Computed values

Q: What does HSE06+D3 give for AlGa3S4F4 (space group P3m1, #156)?
A: The energy of mixing from GaSF and AlSF in the P3m1 structure is 0.270 meV/atom.

Task: estimate the PBEsol+D3(BJ) result for Al3GaS4F4 (space group P3m1, #156) (remark: doubtful: it includes the strain energy of another functional's geometry).
Answer: energy of mixing from GaSF and AlSF in the P3m1 structure 2.346 meV/atom